DFT results

* gas-phase reaction MoO2Br2 + Si(NH2)4 → MoO2(NH2)Br + SiBr(NH2)3, second reactant: a molecular model of an amino group; surface modeled: silicon nitride: ωB97M-V//ωB97X-D3(BJ) (ωB97X-V for some structures) (remark: another of the model's groups binds in the highest saddle, which may lie too low) Eckart tunneling coefficient of the highest-lying transition state at 100 °C 1, Eckart tunneling coefficient of the highest-lying transition state at 200 °C 1, Eckart tunneling coefficient of the highest-lying transition state at 300 °C 1, Eckart tunneling coefficient of the highest-lying transition state at 400 °C 1
* gas-phase protolysis Si(CH3)(N(CH3)2)(OCH3)2 + CH3OH → Si(N(CH3)2)(OCH3)3 + CH4: ωB97M-V//ωB97X-D3(BJ) Eckart tunneling coefficient of the highest-lying transition state at 100 °C 3.5, Eckart tunneling coefficient of the highest-lying transition state at 200 °C 2, Eckart tunneling coefficient of the highest-lying transition state at 300 °C 1.6, Eckart tunneling coefficient of the highest-lying transition state at 400 °C 1.4
* ligand exchange Ta(N(CH<sub>3</sub>)<sub>2</sub>)5(g) + SiH<sub>2</sub>Cl<sub>2</sub>(g) → Ta(N(CH<sub>3</sub>)<sub>2</sub>)4Cl(g) + SiH<sub>2</sub>ClN(CH<sub>3</sub>)<sub>2</sub>(g): ωB97M-V//ωB97X-D3(BJ) Eckart tunneling coefficient of the highest-lying transition state at 100 °C 1, Eckart tunneling coefficient of the highest-lying transition state at 200 °C 1, Eckart tunneling coefficient of the highest-lying transition state at 300 °C 1, Eckart tunneling coefficient of the highest-lying transition state at 400 °C 1
* gas-phase ligand exchange SiH2I2 + Al(N(CH3)2)3 → SiH2IN(CH3)2 + Al(N(CH3)2)2I: ωB97M-V//ωB97X-D3(BJ) Eckart tunneling coefficient of the highest-lying transition state at 100 °C 1, Eckart tunneling coefficient of the highest-lying transition state at 200 °C 1, Eckart tunneling coefficient of the highest-lying transition state at 300 °C 1, Eckart tunneling coefficient of the highest-lying transition state at 400 °C 1
* metathesis reaction MoF<sub>5</sub> + SiH<sub>2</sub>Cl<sub>2</sub> → MoHF<sub>4</sub> + SiHCl<sub>2</sub>F in the gas phase: ωB97M-V//ωB97X-D3(BJ) (ωB97X-V for some structures) Eckart tunneling coefficient of the highest-lying transition state at 100 °C 1, Eckart tunneling coefficient of the highest-lying transition state at 200 °C 1, Eckart tunneling coefficient of the highest-lying transition state at 300 °C 1, Eckart tunneling coefficient of the highest-lying transition state at 400 °C 1
* formation of SiH(CH<sub>2</sub>)(CH<sub>3</sub>)<sub>2</sub> and NH<sub>3</sub> from SiH(CH<sub>3</sub>)<sub>3</sub> and NH<sub>2</sub> via gas-phase abstraction: ωB97M-V//ωB97X-D3(BJ) Eckart tunneling coefficient of the highest-lying transition state at 100 °C 9.4, Eckart tunneling coefficient of the highest-lying transition state at 200 °C 3.8, Eckart tunneling coefficient of the highest-lying transition state at 300 °C 2.5, Eckart tunneling coefficient of the highest-lying transition state at 400 °C 1.9
* metathesis reaction Sn(CH<sub>3</sub>)<sub>4</sub> + SiCl(CH<sub>3</sub>)<sub>3</sub> → Sn(CH<sub>3</sub>)<sub>3</sub>Cl + Si(CH<sub>3</sub>)<sub>4</sub> in the gas phase: ωB97M-V//ωB97X-D3(BJ) Eckart tunneling coefficient of the highest-lying transition state at 100 °C 1, Eckart tunneling coefficient of the highest-lying transition state at 200 °C 1, Eckart tunneling coefficient of the highest-lying transition state at 300 °C 1, Eckart tunneling coefficient of the highest-lying transition state at 400 °C 1
* metathesis reaction NbBr<sub>5</sub> + BCl<sub>3</sub> → NbBr<sub>4</sub>Cl + BBrCl<sub>2</sub> in the gas phase: ωB97M-V//ωB97X-D3(BJ) Eckart tunneling coefficient of the highest-lying transition state at 100 °C 1, Eckart tunneling coefficient of the highest-lying transition state at 200 °C 1, Eckart tunneling coefficient of the highest-lying transition state at 300 °C 1, Eckart tunneling coefficient of the highest-lying transition state at 400 °C 1
* the gas-phase ligand exchange SiBr2(CH3)2 + Al(CH3)3 → SiBr(CH3)3 + Al(CH3)2Br: ωB97M-V//ωB97X-D3(BJ) Eckart tunneling coefficient of the highest-lying transition state at 100 °C 1, Eckart tunneling coefficient of the highest-lying transition state at 200 °C 1, Eckart tunneling coefficient of the highest-lying transition state at 300 °C 1, Eckart tunneling coefficient of the highest-lying transition state at 400 °C 1
* gas-phase reaction of TaCl<sub>5</sub> with CH<sub>3</sub>C(O)OH to form Ta(CH<sub>3</sub>C(O)O)Cl<sub>4</sub> by proton transfer and HCl elimination: ωB97M-V//ωB97X-D3(BJ) Eckart tunneling coefficient of the highest-lying transition state at 100 °C 1, Eckart tunneling coefficient of the highest-lying transition state at 200 °C 1, Eckart tunneling coefficient of the highest-lying transition state at 300 °C 1, Eckart tunneling coefficient of the highest-lying transition state at 400 °C 1
* protolysis of Al(CH<sub>3</sub>CH(CH<sub>3</sub>)O)(CH<sub>3</sub>)<sub>2</sub> by CH<sub>3</sub>SH in the gas phase, giving Al(CH<sub>3</sub>S)(CH<sub>3</sub>)<sub>2</sub> and CH<sub>3</sub>CH(CH<sub>3</sub>)OH: ωB97M-V//ωB97X-D3(BJ) Eckart tunneling coefficient of the highest-lying transition state at 100 °C 1, Eckart tunneling coefficient of the highest-lying transition state at 200 °C 1, Eckart tunneling coefficient of the highest-lying transition state at 300 °C 1, Eckart tunneling coefficient of the highest-lying transition state at 400 °C 1
* protonolysis reaction SnHCl(g) + H<sub>2</sub>(g) → SnH<sub>2</sub>(g) + HCl(g): ωB97M-V//ωB97X-D3(BJ) Eckart tunneling coefficient of the highest-lying transition state at 100 °C 1, Eckart tunneling coefficient of the highest-lying transition state at 200 °C 1, Eckart tunneling coefficient of the highest-lying transition state at 300 °C 1, Eckart tunneling coefficient of the highest-lying transition state at 400 °C 1
* gas-phase formation of IrCl2I and SiH2ClI from IrCl3 and SiH2I2 via ligand exchange: ωB97M-V//ωB97X-D3(BJ) Eckart tunneling coefficient of the highest-lying transition state at 100 °C 1, Eckart tunneling coefficient of the highest-lying transition state at 200 °C 1, Eckart tunneling coefficient of the highest-lying transition state at 300 °C 1, Eckart tunneling coefficient of the highest-lying transition state at 400 °C 1